crystal	symmetry	system	theory	remark	theoretical band gap [eV]	observed
rutile TiO₂	#136	P = 2.5 GPa	r2SCAN	-	2.33	TiO2 (rutile, P42/mnm) at ambient pressure: band gap = 3.0 eV
Zr₂VWSe₈	-	atomically thin sheet	PBEsol	not the ground state	0.00	-
ZrNb₂TaSi₈	#21	(001) plane strained biaxially by +1.2%	PBE	-	0.00	-
Al3PAs2	Imm2	on the lattice of Ga3PAs2	WC	-	1.30	-
CdSnO₃	#12	under uniaxial strain of -2.4% in the [010] direction	TPSS	-	0.85	unstrained CdSnO3 (perovskite): band gap = 3.0 eV
CdSnGe₂O₄	#8	cell parameters taken from MgSnGe₂O₄	HSE06@PBE	-	1.68	-
Co₂FeIn	#225	cell parameters taken from Co₂FeAl	PBE	-	0.00	-
rhombohedral BiAlO₃	-	-	SCAN	-	3.21	-